DFT results

We ran r2SCAN on the Ti_Hf–Ga_Hf pair in ordered Hf0.5Zr0.5O2 [Pc] (polar orthorhombic phase, Hf and Zr in alternate (001) planes, charge -1, atom: Ti with 7 O at 1.80 to 2.46 Å, part of the defect) and found that its QTAIM atomic charge of Ti in the ground state is 2.31 e.

When a Ti atom (bonded to 4 Br, and to 3 O of the surface) of intact adsorbed TiBr4 on bare α-Al2O3(0001) (coverage 0.73 per nm²) is calculated with r2SCAN on r2SCAN+rVV10 geometries (remark: partly dissociated, with a bond stretched by over 18%), the atoms-in-molecules (AIM) charge on Ti in the ground state is 2.06 e.

We ran r2SCAN on Ti_Ir in AlIr [Pm-3m] and found that its net Bader charge of titanium is 0.78 e, its magnetic moment on the Ti atom is 1.57 Bohr magnetons, its relaxation volume is 3.6 Å³, its shortest titanium-aluminum distance is 2.62 angstrom and its shortest titanium-iridium distance is 3.00 angstrom.

When Ti substituting for Hf at the cation-centred (111) coherent twin boundary in HfN [Fm-3m] is calculated with r2SCAN, the Bader charge of Ti at the site nearest the fault plane is 1.44 e, the nearest-neighbor distance of Ti on the site nearest the fault plane is 2.303 angstrom, the Q_Bader(Ti), far from the fault is 1.62 e, the shortest bond length of Ti in the bulk-like region away from the fault is 2.252 angstrom and the V_rel (far from the fault) is -3.3 Å³.

When a Ti atom (in Cl3Ti; bonded to 3 Cl, and to 2 O of the surface) of the adsorbed product of the step TiCl4 → TiCl3* + Cl* on pristine β-Ga2O3(010) (coverage 0.73 × 10¹⁴ cm⁻²) is calculated with r2SCAN on r2SCAN+rVV10 geometries (remark: the surface is metastable, as it has a lower form; the product may have lower forms), the atoms-in-molecules (AIM) charge on Ti in the ground state is 2.12 e.

When Ti_Os in Os [P63/mmc] is calculated with r2SCAN, the net Bader charge of titanium is 1.52 e, the magnetic moment on the Ti atom is 0 Bohr magnetons, the relaxation volume is 1.2 Å³ and the shortest titanium-osmium distance is 2.69 angstrom.